Formula  Symmetry  Case  Method  Electron affinity [eV]  experiment
SiO2  Pna21  (100) surface, 10.2 Å film  PBE+D3(BJ)  4.52  SiO2 (amorphous): electron affinity = 0.9 eV (298 K)